Computed values

[HISS] Sb on Si's site near the interface of SiO2 on the polar faces of 4H-SiC, 1.3 Å into the 4H-SiC from interface 2, the C face, (000-1), of 4H-SiC against SiO2, at a site bonded to 4 C (remark: one site in one model; includes a wider rearrangement of the stack; not converged with the cell's size; the same calculation in HSE06 missed its lab check): effective correlation energy U (charge 0) = -2.91 eV
[HSE06] interstitial In near the interface of amorphous HfO2 on amorphous In3GaZn2O8, 0.7 Å into the amorphous In3GaZn2O8 from interface 1, bonded to 5 O at charge +3, bonded to 1 Hf + 3 O + 1 Zn at charge +1 (remark: one site in one model; this method missed its lab check): effective correlation energy U (charge +2) = -1.01 eV
[r²SCAN] O vacancy close to the o-HfO2(100)/a-SiO2 heterointerface, 3.0 Å into the amorphous SiO2 from interface 1, at a site bonded to 2 Si (remark: one site in one model; the same calculation in HSE06 missed its lab check): effective correlation energy U (charge +1) = -0.70 eV
[TASK] interstitial Si near the interface of SiO2 on Si(001) (model 3), 1.0 Å into the amorphous SiO2 from interface 1, bonded to 3 O at charge +2, bonded to 1 H + 3 Si at charge 0 (remark: one site in one model; includes a wider rearrangement of the stack; the defect moves or rebonds away from this site; the same calculation in HSE06 missed its lab check): effective correlation energy U (charge +1) = -0.53 eV
[TASK] As on Ga's site near the interface of HfO2 on GaAs(110), 7.1 Å into the GaAs from interface 2, the lower (110) face of GaAs against HfO2, at a site bonded to 4 As (remark: one site in one model; the same calculation in HSE06 missed its lab check): effective correlation energy U (charge +1) = 0.43 eV, effective correlation energy U (charge 0) = 0.76 eV, effective correlation energy U (charge -1) = -0.07 eV
[r²SCAN] V_Ga near the interface of SiO2 on the polar faces of Al0.25Ga0.75N, 0.8 Å into the Al0.25Ga0.75N from interface 1, the metal face, (0001), of Al0.25Ga0.75N against SiO2, at a site bonded to 3 N + 1 O (remark: one site in one model; includes a wider rearrangement of the stack; the same calculation in HSE06 missed its lab check): effective correlation energy U (charge +1) = 0.27 eV
[r²SCAN] interstitial N atom in the vicinity of the SiO2/Si3N4 interface, 1.1 Å into the amorphous SiO2 from interface 2, bonded to 1 N + 1 Si at charge +1, bonded to 3 Si at charge -3 (remark: one site in one model; its depth differs with its charge; the same calculation in HSE06 missed its lab check): effective correlation energy U (charge 0) = -0.98 eV
[HISS] In on Si's site near the interface of amorphous SiO2 on amorphous InGaZnO4, 1.4 Å into the amorphous SiO2 from interface 1, at a site bonded to 4 O (remark: one site in one model; the same calculation in HSE06 missed its lab check): effective correlation energy U (charge 0) = 0.28 eV
[r²SCAN] O vacancy near the amorphous La2O3/amorphous SiO2 interface, 1.5 Å into the amorphous La2O3 from interface 2, at a site bonded to 4 La (remark: one site in one model; a lower electronic state wasn't relaxed; a nearby site is lower; a lower state of another sort isn't counted; not converged with the cell's size; a lower structure may be missing; the same calculation in HSE06 missed its lab check): effective correlation energy U (charge +1) = -0.03 eV
[HISS] an O vacancy near the interface of amorphous ZrO2 on amorphous Al2O3, 0.1 Å into the amorphous Al2O3 from interface 1, at a site bonded to 2 Al + 1 Zr (remark: one site in one model; the same calculation in HSE06 missed its lab check): effective correlation energy U (charge 0) = 1.12 eV, effective correlation energy U (charge -1) = 0.67 eV